Calculated properties

Crystal	Theory	Remark	Result
oxygen vacancy in amorphous indium–lanthanum oxide (In:La atomic ratio 5:1)	HSE06	a learned potential made the glass; not checked against measurements; the RPA puts such levels lower in energy; some of its traps are shallow in r2SCAN, and may ionise in a larger cell; at some sites another trap is over 1 eV lower	standard deviation over sites of the transition level (+2/0) 0.46 eV; standard deviation over sites of the transition level (+2/0, after any downhill hop at each charge) 0.47 eV; standard deviation over sites of the transition level (+2/0, with both charges kept at one site) 0.49 eV
oxygen vacancy in 3:1:2 amorphous In-Hf-Zn oxide (In:Hf:Zn cation ratio)	r2SCAN	a learned potential made the glass; not checked against measurements; the RPA puts such levels lower in energy; some of its traps are shallow in r2SCAN, and may ionise in a larger cell; leaves out sites that trap nothing; at some sites another trap is over 1 eV lower	standard deviation over sites of the transition level (+2/0) 0.51 eV; standard deviation over sites of the transition level (+2/0, after any downhill hop at each charge) 0.44 eV; standard deviation over sites of the transition level (+2/0, with both charges kept at one site) 0.38 eV
a-In-Ti-O (In:Ti = 5:1) containing an H_i defect	HSE06 (relaxed in HSE06)	a learned potential made the glass; not checked against measurements; the RPA puts such levels lower in energy; single trapped electrons weren't searched, and may be lower in hybrids	standard deviation over sites of the transition level (+1/-1, counting only the hydride at -1) 0.16 eV
H_i defect in amorphous In-Sn-Zn oxide, cation ratio In:Sn:Zn = 4:1:1	DD-PBE0	a learned potential made the glass; not checked against measurements	standard deviation over sites of the transition level (+1/-1, counting only the hydride at -1) 0.20 eV